compound & symmetry & case & method & remark & result \\
\hline
Fe$_{2}$PtAu & #123 & (110) surface plane, 5.7 Å film & PBEsol & - & DOS within ~0.2 eV of E$_{F}$ 0.869 states/eV per atom; spin polarization near the Fermi level -57.86 %; maximum local spin moment 3.076 μ_B \\
CaInF$_{6}$ & #225 & (001) surface plane, 17.2 Å film & r2SCAN+D3(BJ) & - & DOS within ~0.2 eV of E$_{F}$ 2.000 states/eV per atom \\
ordered Sn$_{0.25}$Ge$_{0.75}$ & #10 & - & r2SCAN & - & DOS within ~0.2 eV of E$_{F}$ 0.045 states/eV per atom \\
YbNi$_{2}$Ge$_{2}$ & #139 & - & TASK & - & DOS within ~0.2 eV of E$_{F}$ 0.569 states/eV per atom \\
Nb$_{3}$WC$_{4}$ & #166 & (11-20) surface plane, 7.8 Å film & WC & - & DOS within ~0.2 eV of E$_{F}$ 0.503 states/eV per atom \\
Au$_{4}$Al$_{3}$ & #139 & (110) surface plane, 9.8 Å film & r2SCAN & - & DOS within ~0.2 eV of E$_{F}$ 0.298 states/eV per atom \\
Y$_{2}$Pt$_{2}$Bi & #127 & - & PBEsol & doubtful & DOS within ~0.2 eV of E$_{F}$ 0.417 states/eV per atom \\
Zr4ZnGaC2 & P-6m2 & (11-20) surface, 6.6 Å film & r2SCAN+SOC & - & DOS within ~0.2 eV of E$_{F}$ 0.682 states/eV per atom \\
Ba$_{4}$Sr$_{4}$Ca$_{5}$ & #87 & (100) surface plane, 7.4 Å film & r2SCAN & - & DOS within ~0.2 eV of E$_{F}$ 1.406 states/eV per atom \\
Cu$_{2}$AsSe$_{2}$S & #36 & (010) surface plane, 11.0 Å film & HSE06 & - & DOS within ~0.2 eV of E$_{F}$ 0.435 states/eV per atom \\
TiCoSn & #194 & (10-10) surface plane, 11.4 Å film & r2SCAN-L & - & DOS within ~0.2 eV of E$_{F}$ 1.129 states/eV per atom \\
Ba2Pt2Al & R-3m & (11-20) surface, 4.4 Å film & HSE06 & doubtful & DOS within ~0.2 eV of E$_{F}$ 0.613 states/eV per atom \\
PdTe & R3m & (11-20) surface, 16.6 Å film & HSE06 & - & DOS within ~0.2 eV of E$_{F}$ 0.247 states/eV per atom \\
Ta$_{3}$Mo & #71 & (010) surface plane, 6.9 Å film & r2SCAN+SOC & doubtful & DOS within ~0.2 eV of E$_{F}$ 1.185 states/eV per atom \\
MnFe2Co & Pmm2 & (110) surface, 5.7 Å film & r2SCAN & - & DOS within ~0.2 eV of E$_{F}$ 0.571 states/eV per atom; maximum local spin moment 3.949 μ_B \\
Sc4FeCo3 & I4/mmm & (100) surface, 4.3 Å film & HISS & - & DOS within ~0.2 eV of E$_{F}$ 0.445 states/eV per atom; spin polarization near the Fermi level 8.42 %; maximum local spin moment 3.056 μ_B \\
TaMn & - & (110)-cut slab, about 13 Å thick, with Ru for the outermost Mn & rMS-RPBEl & - & DOS within ~0.2 eV of E$_{F}$ 0.447 states/eV per atom \\
Ti$_{4}$RuPd & #123 & (101) surface plane, 5.8 Å film & r2SCAN & - & DOS within ~0.2 eV of E$_{F}$ 1.040 states/eV per atom \\
Ca$_{2}$AuGa & #123 & (110) surface plane, 10.1 Å film & PBEsol & - & DOS within ~0.2 eV of E$_{F}$ 0.610 states/eV per atom \\
Hf$_{2}$Ti$_{2}$Se$_{5}$Te$_{3}$ & #6 & two-dimensional crystal, 2 layers & r2SCAN+D3(BJ) & - & DOS within ~0.2 eV of E$_{F}$ 0.258 states/eV per atom \\
Y3CuZn2 & P4/mmm & (101) surface, 13.2 Å film & WC & - & DOS within ~0.2 eV of E$_{F}$ 0.987 states/eV per atom \\
Zr$_{5}$Zn & #123 & (110) surface plane, 6.7 Å film & HSE06 & - & DOS within ~0.2 eV of E$_{F}$ 1.144 states/eV per atom \\
TaTe$_{2}$ & #187 & two-dimensional crystal, 2 layers & r2SCAN & - & DOS within ~0.2 eV of E$_{F}$ 0.855 states/eV per atom \\
Sr$_{5}$Mg & - & (10-10)-cut slab, about 12 Å thick ({11-20} on the underlying hexagonal axes) & LDA & doubtful & DOS within ~0.2 eV of E$_{F}$ 0.607 states/eV per atom \\